At the rev-vdW-DF2 level, Sn₆S [P3̄1c] (-0.5% biaxial strain in the (0001) plane) shows a lattice constant a of 6.240 Å, a lattice constant c of 10.87 Å, a density of 6.744 g/cm³, a mean distance to the nearest neighbour of 2.853 Å, a shortest distance from S to its first shell of neighbours of 2.853 Å and a longest distance from S to its first shell of neighbours of 2.853 Å.